{"formula": "surface step CH₃C(CH₂)N* + O* → CH₃C(CH)N* + OH* on the (111) face of nickel", "xc": "rev-vdW-DF2", "C-H distance in the transition state (breaking bond) [Å]": 1.44, "H-O distance in the transition state (forming bond) [Å]": 1.27, "magnitude of the transition state's imaginary frequency (rigid slab) [cm-1]": 1558, "net Bader charge on the adsorbate in the transition state [e]": -1.48, "zero-point correction to the forward barrier [eV]": -0.16}
{"formula": "surface step CH₂* + O* → CH* + OH* on the (211) face of rhodium", "xc": "rev-vdW-DF2", "C-H distance in the transition state (breaking bond) [Å]": 1.29, "H-O distance in the transition state (forming bond) [Å]": 1.28, "magnitude of the transition state's imaginary frequency (rigid slab) [cm-1]": 1283, "net Bader charge on the adsorbate in the transition state [e]": -0.86, "zero-point correction to the forward barrier [eV]": -0.15}
{"formula": "reaction CH₃N(CH₂)CHCHN(CH₃)CH₃(a) → CH₃N(CH₂)CHCHN(CH₂)CH₃(a) + H(a) on δ-Ni₂Si(100), Ni termination, b < a < c axis convention", "xc": "rev-vdW-DF2", "C-H distance in the transition state (breaking bond) [Å]": 1.60, "magnitude of the transition state's imaginary frequency (rigid slab) [cm-1]": 956, "net Bader charge on the adsorbate in the transition state [e]": -0.03, "zero-point correction to the forward barrier [eV]": -0.13}
{"formula": "reaction Ru(acac)2(CO)2* → Ru(CH3C(O)CHC(CH2)O)(acac)(CO)2* + H* on Ru(0001)", "case": "acac: acetylacetonate", "xc": "rev-vdW-DF2", "C-H distance in the transition state (breaking bond) [Å]": 1.41, "magnitude of the transition state's imaginary frequency (rigid slab) [cm-1]": 721, "net Bader charge on the adsorbate in the transition state [e]": -0.99, "zero-point correction to the forward barrier [eV]": -0.09}
{"formula": "bond scission of adsorbed CH₃CHC(O)CCHC that gives CH₂CHC(O)CCHC* and H* on molybdenum (110)", "xc": "rev-vdW-DF2", "C-H distance in the transition state (breaking bond) [Å]": 1.52, "magnitude of the transition state's imaginary frequency (rigid slab) [cm-1]": 981, "net Bader charge on the adsorbate in the transition state [e]": -2.42, "zero-point correction to the forward barrier [eV]": -0.18}
{"formula": "reaction CpH* → (Cp)* + H* on N-terminated ε-TaN(10-11)", "xc": "rev-vdW-DF2", "C-H distance in the transition state (breaking bond) [Å]": 1.52, "magnitude of the transition state's imaginary frequency (rigid slab) [cm-1]": 826, "net Bader charge on the adsorbate in the transition state [e]": -0.81, "zero-point correction to the forward barrier [eV]": -0.11}
{"formula": "CH₂CC_ad → CHCC_ad + H_ad on TiSi₂(021) (C49 phase, Si termination, axes b > c > a)", "xc": "rev-vdW-DF2", "C-H distance in the transition state (breaking bond) [Å]": 1.59, "magnitude of the transition state's imaginary frequency (rigid slab) [cm-1]": 1052, "net Bader charge on the adsorbate in the transition state [e]": -2.08, "zero-point correction to the forward barrier [eV]": -0.17}
{"formula": "elementary step cyclo[CH₂CH₂CH₂CH₂CH]* → cyclo[CH₂CH₂CH₂CHCH]* + H* on the Ir(111) surface", "xc": "rev-vdW-DF2", "C-H distance in the transition state (breaking bond) [Å]": 1.46, "magnitude of the transition state's imaginary frequency (rigid slab) [cm-1]": 636, "net Bader charge on the adsorbate in the transition state [e]": 0.05, "zero-point correction to the forward barrier [eV]": -0.10}